DFT results

trigonal Zr2CN4 in P-3m1, no. 164 was studied in BEEF-vdW, where its lowest optical phonon frequency at Γ (imaginary shown as negative) equals 144.2 1/cm.

CoRh2Pt in I-4m2 (on the lattice of RuRh2Pt) was studied in HSE06 (remark: doubtful: the run may have ended in a false, metastable or unconverged electronic or spin state), where its lowest optical phonon frequency at Γ (imaginary shown as negative) equals -282.8 1/cm.